| Compound | Case | Method | Remark | Nuclear quadrupole coupling constant C_Q of ¹⁷O [MHz] |
|---|---|---|---|---|
| a-InGaZnO4 (cooling rate 270 K/ps) | O atom (bonded to 2 In and 2 Ga at 1.85 to 2.48 Å), quenched structure 6, no defects | LAK on r²SCAN geometries | such values missed their lab check; a learned potential made the glass | -1.80 |